DFT results

DFT (LDA) gives gray selenium (+1% biaxial strain in the (0001) plane) (remark: doubtful: it relaxed to a cell whose proportions differ from the given one's by over 8%) a lowest optical phonon frequency at Γ (imaginary shown as negative) of 133.3 cm⁻¹.

DFT-PBE gives InAlN2 (space group P3m1) (+1% uniaxial strain along [0001]) a lowest optical phonon frequency at Γ (imaginary shown as negative) of 143.5 cm⁻¹.

DFT-PBE gives rhombohedral K3Au3Sb2 (space group R-3m, no. 166) (+1.5% uniaxial strain along [0001]) a lowest optical phonon frequency at Γ (imaginary shown as negative) of 28.04 cm⁻¹.

PET-OMat-S (machine-learned potential) predicts that L12 Fe3Ga (space group Pm-3m, no. 221) (-0.8% uniaxial strain along [001]) has a lowest optical phonon frequency at Γ (imaginary shown as negative) of 180.0 cm⁻¹.

MACE-MPA-0 (machine-learned potential) gives tetragonal Sr2RuSnO6 (space group I4/m, no. 87) a lowest optical phonon frequency at Γ (imaginary shown as negative) of -70.86 cm⁻¹.

MACE-MPA-0 (machine-learned potential) predicts that WSnSi (space group Cmcm) has a lowest optical phonon frequency at Γ (imaginary shown as negative) of 95.69 cm⁻¹.

PET-OMat-S (machine-learned potential) predicts that PbGeI4 (space group C2/m) has a lowest optical phonon frequency at Γ (imaginary shown as negative) of -85.06 cm⁻¹.

DFT-PBEsol gives InCu3O2 (space group R-3m) (at 10 GPa) a lowest optical phonon frequency at Γ (imaginary shown as negative) of 62.75 cm⁻¹.

DFT (LDA) gives a nanosheet of Si3H a lowest optical phonon frequency at Γ (imaginary shown as negative) of 67.86 cm⁻¹.

SevenNet-0 (machine-learned potential) predicts that LuTaO4 (space group P-4m2) has a lowest optical phonon frequency at Γ (imaginary shown as negative) of -122.5 cm⁻¹.

PBE+D3 gives tetragonal LaAlSi (space group I4_1md, no. 109) a lowest optical phonon frequency at Γ (imaginary shown as negative) of 107.9 cm⁻¹.

MACE-MPA-0 (machine-learned potential) predicts that hexagonal ordered Hf0.5Zr0.5 (space group P-6m2, no. 187) (at 1.5 GPa) has a lowest optical phonon frequency at Γ (imaginary shown as negative) of 64.32 cm⁻¹.